According to HSE06-D3(BJ)//r2SCAN+rVV10 with a ωB97M-V cluster correction, the reaction Si-H* + MoCl5 → Si-Cl* + MoHCl4 (ligand's swap with surface hydrogen) on H-passivated Si(100)-(2×1), each dimer atom bonded to one H (1.18 nm² surface cell) (remark: not checked against measurements) has an adsorption energy before reaction (negative if bound) of -0.92 eV, a reaction energy (from the separated reactants to the separated products) of -0.49 eV, a reaction energy (from the separated reactants to the adsorbed products, before desorption) of -1.04 eV and a desorption energy of the gaseous product of 0.55 eV.
According to r2SCAN-D4//ωB97X-D3(BJ), the gas-phase dissociative ionization e⁻ + Te(iPr)Cl → Te(iPr)⁺ + Cl + 2 e⁻ (remark: not checked against measurements) has a thermochemical threshold energy at 0 K of 10.72 eV.
At the r2SCAN+rVV10 level, a 6-atom Ir cluster on bare ZrN(100) (lowest form found, unreacted with the surface) (remark: this method missed its lab check; the program warned about an electronic state) shows a binding energy per atom against isolated adatoms (positive if bound) of 0.68 eV, an energy to detach one atom as an isolated adatom of 0.48 eV, an energy per atom relative to the bulk metal of 1.16 eV, a binding energy per atom against free atoms (positive if bound) of 6.42 eV, an energy to split into adsorbed clusters of 4 and 2 atoms of 0.77 eV and an energy to split into adsorbed clusters of 3 and 3 atoms of 1.34 eV.
At the RPBE//r2SCAN+rVV10 level, the etch step *PtCl + *Cl → PtCl2(g) (the Pt is an adatom, and takes Cl from the terrace) on (111) surface of platinum carrying 3.7 Cl per nm² on the terrace (1.07 nm² surface cell) (remark: not checked against measurements; its electronic state is in doubt) shows a reaction energy (to the adsorbed products, before desorption) of -0.09 eV and a reaction energy (to the adsorbed product in its lowest form found) of -0.47 eV.